formula	symmetry	method	result
KCrP2O5S2	C2	r2SCAN	energy above hull (E_hull) 43 meV/atom; crystal binding energy relative to isolated atoms 4.78 eV/atom; mass density 2.41 g/cm³
K2AuAt	P21/m	r2SCAN+rVV10	energy above hull (E_hull) 45 meV/atom; mass density 5.32 g/cm³; heat of formation with spin-orbit effects included -0.758 eV/atom
C3H7O2N	P-1	r2SCAN+rVV10	energy above hull (E_hull) 107 meV/atom; crystal binding energy relative to isolated atoms 4.35 eV/atom; mass density 1.31 g/cm³
Tl4Y3UTe8	R-3m	r2SCAN+rVV10	energy above hull (E_hull) 3 meV/atom; crystal binding energy relative to isolated atoms 4.17 eV/atom; mass density 7.03 g/cm³; heat of formation with spin-orbit effects included -1.093 eV/atom